First-principles data

1. m-HfO2, tantalum–zirconium defect pair (Ta_Hf–Zr_Hf), charge 0, spin 1/2, about C1 symmetry, nucleus: Hf with 7 O at 2.05 to 2.25 Å, 4.04 Å from the atom with the most spin: PBEsol on HSE06 geometries (remark: hardly checked against measurements for such a metal; the isotropic part lacks core polarization) ¹⁷⁷Hf isotropic hyperfine parameter a_iso 7.22 MHz, ¹⁷⁷Hf anisotropic hyperfine parameter b (A∥ = a + 2b) 0.63 MHz